Computed values

## CH<sub>3</sub>CH<sub>2</sub>CH<sub>2</sub>CH<sub>3</sub>(ads) → CH<sub>3</sub>CH<sub>2</sub>CH<sub>2</sub>CH<sub>2</sub>(ads) + H(ads) on the Ru(0001) surface
rev-vdW-DF2 results
C-H distance in the transition state (breaking bond): 1.59 Å
magnitude of the transition state's imaginary frequency (rigid slab): 946 cm-1
net Bader charge on the adsorbate in the transition state: -0.13 e
zero-point correction to the forward barrier: -0.16 eV